Computed values

Ti3V4Mo2 in C2/m, No. 12; DFT-r2SCAN; mean Bader basin volume (Ti): 11.8 Å³; mean Bader basin volume (V): 14.5 Å³; mean Bader basin volume (Mo): 21.3 Å³